Simulation summary

GGA-PBEsol gives Y2SbTe in Fd-3m an enthalpy of formation of -1.3 eV atom⁻¹.
LDA gives AgCdSbS4 in I-4 (on the lattice of AgCdPS4) an effective mass of electrons of 0.17 m_e.
SevenNet-0 (machine-learned potential) gives BaNbP2O8 in P-3m1 a minimum optical phonon frequency ω_min at the Γ point (imaginary modes negative) of -42.28 cm⁻¹.
r²SCAN gives TiNbRh6Pb4 in Cmmm an average volume per atom of 18 Å3/atom.
SCAN predicts that ZrGe (zirconium monogermanide) in Pnma (at 8 GPa) has an average volume per atom of 18 Å3/atom.
PET-MAD-S 1.6+D3(BJ) (machine-learned potential) predicts that ScNbF8 in Amm2 has an average volume per atom of 12 Å3/atom.
r²SCAN predicts that Ru2Mo2Si3Ge in P4mm (on the lattice of Co2Mo2Si3Ge) (remark: doubtful) has a mean density of states in a window of roughly ±0.2 eV centred on E_F of 0.561 states/eV per atom.
MACE-MPA-0 (machine-learned potential) predicts that YPd in Cmcm (on the lattice of YCu) has a Voigt–Reuss–Hill shear modulus of 29.90 GPa, an isotropic Young's modulus in the Voigt–Reuss–Hill (VRH) scheme of 81.15 GPa, a polycrystalline Poisson's ratio ν (Hill average) of 0.357, a v_L (polycrystal) of 4.261 km/s, an isotropic aggregate V_S of 2.010 km/s and a Debye temperature from elastic constants of 240.7 K.
r²SCAN gives Hf9Pd11 in I4/m (on the lattice of Hf9Ni11) a mean NN distance of 2.643 Å and a mean radius of the first coordination shell around the palladium site of 2.754 Å.
SevenNet-0 (machine-learned potential) predicts that Mn2Ni4SiGe in P4/mmm has an enthalpy of formation of -0.3 eV atom⁻¹.
Stillinger-Weber (force field) predicts that Zn2SeTe in P-4m2 has an average volume per atom of 26 Å3/atom.
revPBE0 predicts that Mg2ZnAs2 in Ibam (remark: doubtful) has a calculated band gap E_g of 0.9 eV.